Calculated properties

According to PBE, a nanosheet of Sb$_{2}$SeTe$_{2}$ (+3% biaxial strain in its plane) (remark: without LO-TO splitting) has a highest zone-center phonon of 167 cm⁻¹.